Computed values

amorphous In-Ga-Zn oxide (In:Ga:Zn = 5:1:6), O atom (neighbours Zn at 1.95 Å (which has 4 O), Zn at 1.97 Å (4 O), In at 2.03 Å (5 O); 2.95 Å from the defect) at an O vacancy holding one H (charge -1; as H on metal; the missing O was bonded to 1 In, 1 Ga and 1 Zn; nearest metals Ga at 1.6 Å, In at 2.2 Å, Zn at 2.9 Å, In at 3.3 Å and In at 3.5 Å) | r²SCAN ΔSCF (remark: not checked against measurements; a learned potential made the glass; it may ionize in a larger cell; metals trap two of the electrons, and in HSE06 such forms are almost never as stable as charge +1; without the cell's charged background, about 0.2 eV higher per unit of positive charge) | oxygen 1s core-level binding energy minus its mean value in the film without defects -0.49 eV